Simulation summary

* non-crystalline In–Ga–Zn oxide with [In]:[Ga]:[Zn] = 1:4:1, Ga atom (neighbours O at 1.86, 1.88, 1.88, 2.10 and 2.12 Å; nearest metal Ga at 2.88 Å; 5.93 Å from the defect) at an O vacancy holding one H (charge 0; as H on metal; the missing O was bonded to 2 Ga; nearest metals Ga at 1.8 Å, Ga at 2.5 Å, Zn at 2.7 Å, Ga at 2.8 Å and Zn at 3.0 Å): HSE06 on r²SCAN geometries (remark: not checked against measurements; a learned potential made the glass; this method's Ga and In couplings were 30 to 70% too small in two measured radicals; the isotropic part lacks core polarization; this form is never the stable one in HSE06) isotropic hyperfine coupling a_iso of gallium-69 63.1 MHz, ⁶⁹Ga principal hyperfine coupling (smallest in magnitude) 60.5 MHz, intermediate-magnitude principal component of the gallium-69 hyperfine interaction 60.8 MHz, largest-magnitude principal component of the gallium-69 hyperfine interaction 68.1 MHz
* bare amorphous InGaZnO4, C atom (bonded to H and 2 C; one of 5 alike) of intact adsorbed aniline, coverage 0.86 per nm²: r²SCAN+rVV10 (remark: one small patch, and a learned potential made the glass) length of the C–H bond 1.08 Å, C–C bond length 1.39 Å, height along the surface normal, measured from the adsorbate-free slab's topmost heavy atom 1.1 Å